Crystal, Symmetry, Theory, Remark, Result, lab value
TaSm3O7, "Cmcm, No. 63", PBE0, 4f levels left out, calculated direct band gap 5.84 eV, -
SrN2O6, "Pa-3, No. 205", hybrid DFT (HSE06), -, calculated direct band gap 5.88 eV, -
SnAl3ZnAs5, "C222, No. 21", hybrid DFT (HSE06), -, calculated direct band gap 1.23 eV, -
LaCa3H9, "P3m1, No. 156", DFT (r2SCAN), -, calculated direct band gap 1.75 eV, -
NiZnO2, "R-3m, No. 166", hybrid DFT (HSE06), -, calculated direct band gap 3.35 eV; crystallographic density Dx 6.87 g/cm³; formation energy with respect to competing phases 77 meV atom⁻¹, -
Hf2N2Po, "P-4m2, No. 115", hybrid DFT (HSE06), -, calculated direct band gap 0.48 eV; calculated SOC-corrected band gap 0.41 eV, -
Au2MgSiTe4, "I-42m, No. 121", r2SCAN+rVV10, -, calculated direct band gap 0.29 eV, -
HfMgGdRb3O6, "C2, No. 5", hybrid DFT (HSE06), -, calculated direct band gap 5.06 eV; calculated SOC-corrected band gap 5.00 eV, -
SnCa4Se2S3, "P4/nmm, No. 129", DFT (r2SCAN), -, calculated direct band gap 0.35 eV, -
Zr2Hf4BeCl12, "P-1, No. 2", hybrid DFT (HSE06), -, calculated direct band gap 1.71 eV, -
SrLi3SiO3N, "P-1, No. 2", hybrid DFT (HSE06), -, calculated direct band gap 4.83 eV, -
Ga3CuTeS4, "P1, No. 1", hybrid DFT (HSE06), -, calculated direct band gap 2.40 eV; calculated SOC-corrected band gap 2.37 eV, -
Ba3PoS2, "P63/mmc, No. 194", hybrid DFT (HSE06), -, calculated direct band gap 2.28 eV; calculated SOC-corrected band gap 1.15 eV, -
W2Tl2O7, "P-1, No. 2", r2SCAN+U+rVV10, -, calculated direct band gap 2.54 eV, -
skutterudite CoAs3, Im-3, hybrid DFT (HSE06), -, calculated direct band gap 0.66 eV, "band gap 0.25 eV (skutterudite, approximate)"
In2Te5, "I4/m, No. 87", hybrid DFT (HSE06), -, calculated direct band gap 1.57 eV; calculated SOC-corrected band gap 1.45 eV, -
BeMgP4O12, "C2221, No. 20", hybrid DFT (HSE06), -, calculated direct band gap 7.69 eV, -
RaSn2O5, Cmce, hybrid DFT (HSE06), -, calculated direct band gap 3.18 eV; calculated SOC-corrected band gap 3.18 eV; crystallographic density Dx 7.51 g/cm³; formation energy with respect to competing phases 75 meV atom⁻¹, -
WSc6N8, "R-3m, No. 166", hybrid DFT (HSE06), -, calculated direct band gap 1.63 eV, -
HfBe4N4, "R3m, No. 160", hybrid DFT (HSE06), -, calculated direct band gap 3.50 eV; calculated SOC-corrected band gap 2.65 eV, -
Zn3WN4, P63mc, hybrid DFT (HSE06), -, calculated direct band gap 4.04 eV; crystallographic density Dx 7.37 g/cm³, -
BaBeO2, I-42d, hybrid DFT (HSE06), -, calculated direct band gap 5.47 eV; calculated SOC-corrected band gap 5.03 eV, -
VBiBa2O6, "Cmc21, No. 36", hybrid DFT (HSE06), -, calculated direct band gap 4.03 eV, -
TaInRa2O6, "Fm-3m, No. 225", hybrid DFT (HSE06), -, calculated direct band gap 5.67 eV, -